NiCo2Si3P6 (#5), +2.4% (010) biaxial strain by HSE06 (remark: doubtful) => calculated Eg (direct) 0.477 eV